Calculated properties

Fe2Sc3 (P4132) | r²SCAN | shear modulus G: 19 GPa | elastic modulus (E): 53 GPa
Rh2SrGe4 (P21/c) | r²SCAN | density: 7.42 g/cm3 | formation energy ΔE_cp relative to the most competing phases: 48 meV atom⁻¹ | cohesive energy of the solid: 4.59 eV/atom | total DOS at the Fermi energy: 0.28 per eV per atom
HfP2Se6 (C2) | r2SCAN+rVV10 | net spin moment: 0.00 Bohr magnetons per atom
Sn2Pb2AuCs3 (Pmmn) | r2SCAN+rVV10 | density: 6.05 g/cm3 | formation energy ΔE_cp relative to the most competing phases: 5 meV atom⁻¹ | cohesive energy of the solid: 2.80 eV/atom
TiHfCrO7 (P-3) | r2SCAN+rVV10 | density: 5.10 g/cm3 | formation energy ΔE_cp relative to the most competing phases: 29 meV atom⁻¹ | cohesive energy of the solid: 6.35 eV/atom
AlScZnMgS5(001) surface (P21/m) | r2SCAN+rVV10 | surface energy per unit area: 0.13 J/m^2
Ag4RuO5 (P-1) | r²SCAN | ΔH_f: -0.46 eV/atom
Co3Ag3Sb4 (Pm) | r2SCAN+rVV10 | average volume per atom: 17.7 Å³/atom
V3Ga2S6 (P-3m1) | r²SCAN | largest local moment: 2.43 μ_B | saturation magnetization: 0.00 T | magnetic energy difference ΔE = E_other − E_FM (lowest-energy other order): -140 meV per magnetic atom
NbRh2NaO6 (P1) | r²SCAN | average volume per atom: 11.2 Å³/atom
NiTeO4 (P21/c) | HSE | calculated E_g: 2.82 eV
SnNbO3F (P21/c), gap: HSE06, wavelength: 589, thickness: 500 | r2SCAN with independent particles and HSE06's gap, at long wavelengths | independent-particle refractive index in the long-wavelength limit: 2.22 | long-wavelength birefringence in the independent-particle approximation: 0.137
Ga3AlO3 (P-3) | r²SCAN | ΔH_f: -1.57 eV/atom
Re3N4(110) surface (I-43d) | r²SCAN (remark: perhaps lowered by a distortion) | surface energy per unit area: 0.53 J/m^2
Bi2Ga4O10 (P21/c) | HSE06+D3 | net spin moment: 0.00 Bohr magnetons per atom
Al2NiFe (Fm-3m) | r²SCAN | density: 5.91 g/cm3 | formation energy ΔE_cp relative to the most competing phases: 36 meV atom⁻¹ | cohesive energy of the solid: 4.57 eV/atom | total DOS at the Fermi energy: 0.31 per eV per atom
IrCaO3F (Pca21), NSP calculation | r²SCAN | ΔH_f: -2.07 eV/atom
CuSr4O5 (Immm) | r²SCAN | calculated E_g: 1.25 eV
Re4MoC3 (P-6m2) | r²SCAN | bulk modulus: 410 GPa
Lu3Fe2Si3 (Cmcm) | GGA-PBEsol | bulk modulus: 124 GPa
Pd3S2 (R32) | r²SCAN | shear modulus G: 34 GPa | elastic modulus (E): 93 GPa
Li4Hf2TiS6 (P21/m), double counting: fixed, bands: r2scan, kelvin: 600 | r2SCAN+DMFT at 600 K with a fixed double counting | magnetic-ion character at the poorer band edge in DMFT, set to 0 if gapless or if a wide band determines the gap: 0.00 %
ScFeZn2O5 (Pm) | r2SCAN+U | average volume per atom: 11.6 Å³/atom
Al2GaCo (P42/mnm) | r²SCAN | average volume per atom: 15.0 Å³/atom
Ru8CrV6Ti (Pm-3m) | r²SCAN | largest local moment: 2.81 μ_B | saturation magnetization: 0.36 T | unsigned degree of spin polarisation at E_F: 62 % | magnetic energy difference ΔE = E_other − E_FM (lowest-energy other order): 19 meV per magnetic atom
Ca3SiSe5 (P21) | r²SCAN | density: 3.49 g/cm3 | formation energy ΔE_cp relative to the most competing phases: 80 meV atom⁻¹ | cohesive energy of the solid: 4.26 eV/atom
MnRh3Sb4 (P21/m) | r2SCAN+rVV10 | largest local moment: 4.08 μ_B | saturation magnetization: 0.00 T | unsigned degree of spin polarisation at E_F: 0.00 % | magnetic energy difference ΔE = E_other − E_FM (lowest-energy other order): -41 meV per magnetic atom
Li3MnNb3O7 (P3m1) | r2SCAN+U | density: 5.59 g/cm3 | formation energy ΔE_cp relative to the most competing phases: 38 meV atom⁻¹
V2TiO6 (P21/m) | r²SCAN | average volume per atom: 9.8 Å³/atom
Ce2NaCl6 (P42/m) | r2SCAN+U | calculated smallest direct band-gap energy E_g,dir: 0.56 eV
dimolybdenum carbide (Mo2C) (Pnnm) | r²SCAN | average volume per atom: 12.4 Å³/atom
Zn2Cd2CuNi (Amm2) | r2SCAN+rVV10 | net spin moment: 0.00 Bohr magnetons per atom